DFT results

At the DFT (r2SCAN) level, CoZr₂Ge [No. 31] shows a total magnetic moment per atom of 0.00 μB per atom.

At the DFT (r2SCAN) level, Cu₂AgBaF₈ [No. 82] shows a total magnetic moment per atom of 0.08 μB per atom.

At the DFT (r2SCAN) level, NiIr₂Si [No. 140] shows a total magnetic moment per atom of 0.13 μB per atom.

According to DFT (r2SCAN), AlMo₆V₅ [No. 65] has a total magnetic moment per atom of 0.18 μB per atom.

According to DFT (r2SCAN), RhCu₃Ba₂F₁₂ [No. 166] has a total magnetic moment per atom of 0.11 μB per atom.

According to r²SCAN+rVV10, La6GeSe4 [Cmcm] has a total magnetic moment per atom of 0.16 μB per atom.

At the r²SCAN+U level, MgTiO₄B [No. 26] shows a total magnetic moment per atom of 0.00 μB per atom.

At the DFT (r2SCAN) level, NiCoB [No. 69] shows a total magnetic moment per atom of 0.00 μB per atom.